DFT results

When Ti3Mo3C4 (space group P3m1) is calculated with HSE06, the computed band gap is 0.00 eV.

When BeCN2 (space group I-42d) is calculated with PBEsol, the shear modulus (Hill average) is 52.37 GPa, the Young's modulus (Hill average) is 135.2 GPa, the elastic constant C11 is 126.4 GPa, the elastic constant C12 is 41.53 GPa and the elastic constant C13 is 107.6 GPa.

We ran BEEF-vdW on PtAu5 (space group P-62m) and found that its density of states within about 0.2 eV of the Fermi level is 0.338 states/eV per atom.

When MoMnAs (space group P-43m) is calculated with r2SCAN, the volume is 15.3 Å³ per atom.